Crystal; Space group; Case; Method; Remark; Result
Cd3S2Se; Cmc21; -; PBEsol; without LO-TO splitting; highest zone-center phonon 287 cm⁻¹
Nb3W5; Pmm2; -; r2SCAN; -; phonon-limited resistivity at 300 K 47 μΩ cm
TaPt3Zn2; P4/mmm; on the lattice of VPt3Zn2; PBEsol; -; lowest optical phonon at the zone centre (negative if imaginary) 67.02 cm⁻¹
FrFeF6; R-3; -; PBEsol; -; "elastic constant C44 2.70 GPa; largest spin moment on one atom 2.241 μB; Poisson's ratio (Hill average) 0.275; longitudinal speed of sound in a polycrystal 1.876 km/s; transverse speed of sound in a polycrystal 1.046 km/s; elastic Debye temperature 132.9 K"
cubic Laves phase LaPt2; -; -; r2SCAN; -; formation energy -1.2 eV per atom
BeCdSe2; Cm; at 1 GPa; HSE12; -; theoretical band gap 2.8 eV
Be2HgZnSe4; Cm; +1.8% shear strain between [100] and [010]; PBEsol; doubtful; "mean electronic relative permittivity 7.860; long-wavelength refractive index (mean over directions) 2.804"
B5N4As; I-4; -; GFN1-xTB (tight binding); without LO-TO splitting; highest zone-center phonon 1030 cm⁻¹
Lu2S2Te; P-3m1; -; PBEsol; doubtful: two programs disagree under PBEsol; lattice thermal conductivity along the c axis at 300 K 2.496 W/(m K)
BiSbTe5; Cm; -; SCAN0; doubtful; theoretical band gap 1.1 eV
ordered In0.75Al0.25As0.75Sb0.25; Pmm2; at 1.5 GPa; PBEsol; -; volume 27 Å³ per atom
NiPtSi4; P4/mmm; -; r2SCAN; -; "density of states within about 0.4 eV of the Fermi level 0.257 states/eV per atom; energy of mixing from NiSi2 and PtSi2 in the Fm-3m structure 29.45 meV/atom"